Simulation summary

Within r2SCAN, Ti6IrHg (Pm-3) is found to have a 3d-projected electron count per Ti site in the occupied bands of 3.0, a centroid of the occupied Ti 3d PDOS (E_F = 0) of -1.27 eV, a 5d-projected electron count per Ir site in the occupied bands of 7.9, a centroid of the occupied Ir 5d PDOS (E_F = 0) of -3.10 eV, a 5d-projected electron count per Hg site in the occupied bands of 9.7 and a centroid of the occupied Hg 5d PDOS (E_F = 0) of -8.20 eV.
Sr2LuIrO6 (P21/c) was studied in r2SCAN, where its plasma frequency ω_p equals 1.73 eV, its root-mean-square Fermi velocity equals 2.12 ×10⁵ m/s, its λ × ρ_0 equals 38.7 ×10⁻¹⁶ Ω m², its ħω_p,min equals 1.64 eV, its Drude plasma energy (maximum over directions) equals 1.82 eV and its ρ × λ (best axis) equals 35.1 ×10⁻¹⁶ Ω m².
Within r2SCAN, magnesium dimolybdate (MgMo2O7) (P2_1/c) is found to have a hole effective mass along [001] of 10 mₑ and a hole mass along the b-axis of 15 mₑ.
CaAg3Al5 (Cmcm) was studied in r2SCAN, where its imaginary part of the interband dielectric function at 0.5 eV equals 58, its imaginary part of the interband dielectric function at 0.75 eV equals 50, its imaginary part of the interband dielectric function at 1 eV equals 45, its imaginary part of the interband dielectric function at 1.25 eV equals 37, its imaginary part of the interband dielectric function at 1.5 eV equals 37 and its imaginary part of the interband dielectric function at 2 eV equals 28.